{"formula": "Co2Ga5", "sg": "P63/mmc", "xc": "r2SCAN", "mean Bader charge (Co) [e]": -0.54, "mean Bader charge (Ga) [e]": 0.21}
{"formula": "LiCdCl3", "sg": "P21/m", "xc": "r²SCAN+rVV10", "electron effective mass [electron masses]": 0.46}
{"formula": "K6MgS4", "sg": "P63mc", "xc": "r²SCAN+rVV10", "field gradient Vzz (Mg) [×10²¹ V/m²]": 0.071, "field gradient's asymmetry (Mg)": 0.00, "quadrupole coupling size (Mg) [MHz]": 0.342, "highest NQR line (Mg) [MHz]": 0.103}
{"formula": "CaYIn4", "sg": "Pmmm", "xc": "r2SCAN", "electrons per atom (filled shells, Y 4d)": 2.2, "band centre from the Fermi level (filled shells, Y 4d) [eV]": -1.95, "electrons per atom (filled shells, In 5s)": 1.1, "band centre from the Fermi level (filled shells, In 5s) [eV]": -6.16, "electrons per atom (filled shells, In 5p)": 2.3, "band centre from the Fermi level (filled shells, In 5p) [eV]": -2.87}